ordered MoAs<sub>0.25</sub>P<sub>1.75</sub> (space group P3m1) | DFT-PBEsol | polycrystalline shear modulus in the Voigt-Reuss-Hill approximation: 76.99 GPa | modulus of elasticity (Hill average): 197.1 GPa | maximum zone-centre vibrational frequency of the computational cell: 533.3 cm⁻¹ | ΔE<sub>mix</sub> vs. P-6m2 MoAs<sub>2</sub> and P-6m2 MoP<sub>2</sub>: 8.023 meV per atom | isotropic Poisson ratio (VRH): 0.280 | aggregate compressional wave velocity V<sub>P</sub>: 6.619 km s⁻¹
ScAlSi2O7 (space group C2) | MACE-MPA-0 (machine-learned potential) | polycrystalline shear modulus in the Voigt-Reuss-Hill approximation: 73.67 GPa | modulus of elasticity (Hill average): 192.7 GPa | isotropic Poisson ratio (VRH): 0.307 | aggregate compressional wave velocity V<sub>P</sub>: 8.870 km s⁻¹ | polycrystalline transverse sound velocity: 4.676 km s⁻¹ | Debye temperature (elastic): 705.1 K
BaLa2Ag3 (space group P4/mmm) | PET-OMat-S (machine-learned potential) | polycrystalline shear modulus in the Voigt-Reuss-Hill approximation: 15.08 GPa | modulus of elasticity (Hill average): 39.70 GPa | C<sub>11</sub>: 57.29 GPa | C<sub>12</sub>: 23.81 GPa | C<sub>13</sub>: 26.96 GPa | C<sub>33</sub>: 54.91 GPa
antiperovskite Mg<sub>3</sub>NBi | PET-OMAD-S (machine-learned potential) | polycrystalline shear modulus in the Voigt-Reuss-Hill approximation: 52.36 GPa | modulus of elasticity (Hill average): 127.7 GPa | C<sub>11</sub>: 125.5 GPa | C<sub>12</sub>: 50.91 GPa | C<sub>44</sub>: 65.76 GPa | isotropic Poisson ratio (VRH): 0.219